DFT results

When a sheet of OsReO6 (+1.6% biaxial strain in its plane) is calculated with r2SCAN (remark: doubtful: two programs disagree under PBEsol), the strain energy per atom is 9.257 meV per atom.
We ran PBEsol on tetragonal CsSn2Br5 (No. 140) (ε_[110] = +1.5%, uniaxial) and found that its strain energy per atom is 0.683 meV per atom and its uniaxial stress (tension positive) is 0.459 GPa.
When hexagonal LaFCl2 (No. 194) (+0.8% biaxial strain parallel to (0001)) is calculated with SevenNet-l3i5+D3(BJ) (machine-learned potential), the strain energy per atom is 1.416 meV per atom and the ⟨σ∥⟩ (tension positive) is 1.158 GPa.
When monoclinic ordered LiBa0.5Sr0.25Ca0.25P (No. 12) (ε_[100] = +1.5%, uniaxial) is calculated with PET-OMat-S (machine-learned potential), the strain energy per atom is 0.831 meV per atom and the uniaxial stress (tension positive) is 0.764 GPa.
We ran PBEsol on BaSnF6 (Fm-3m) (-0.8% biaxial strain in the (111) plane) and found that its strain energy per atom is 0.292 meV per atom and its ⟨σ∥⟩ (tension positive) is -0.176 GPa.
When monoclinic MnFe2Ni8 (No. 12) (ε_[100] = +2.4%, uniaxial) is calculated with MEAM (force field), the strain energy per atom is 3.426 meV per atom and the uniaxial stress (tension positive) is 3.957 GPa.
We ran PET-OMat-S (machine-learned potential) on monoclinic Ir8Ni3 (No. 12) (ε_[001] = +0.75%, uniaxial) and found that its strain energy per atom is 0.715 meV per atom and its uniaxial stress (tension positive) is 2.228 GPa.
We ran MACE-MPA-0 (machine-learned potential) on NbPt3 (Pm-3m) (+1.5% uniaxial strain along [001], other dimensions held) and found that its strain energy per atom is 3.393 meV per atom and its uniaxial stress (tension positive) is 4.407 GPa.
When CaCu3PdZn2 (Fmm2) (+1.6% biaxial strain in the (001) plane, other dimensions held) is calculated with SevenNet-0 (machine-learned potential), the strain energy per atom is 4.935 meV per atom and the ⟨σ∥⟩ (tension positive) is 2.965 GPa.
When monoclinic C5FeO5 (No. 15) (-1% biaxial strain parallel to (001)) is calculated with rVV10, the strain energy per atom is 0.175 meV per atom and the ⟨σ∥⟩ (tension positive) is -0.188 GPa.
When cubic barium titanium oxide (-2.4% biaxial strain parallel to (001)) is calculated with PET-MAD-S 1.6 (machine-learned potential), the strain energy per atom is 16.51 meV per atom and the ⟨σ∥⟩ (tension positive) is -9.022 GPa.
We ran CHGNet 0.3.0 (machine-learned potential) on PdPt3In4 (Im-3m) (+0.75% uniaxial strain along [110]) and found that its strain energy per atom is -0.102 meV per atom and its uniaxial stress (tension positive) is -0.304 GPa.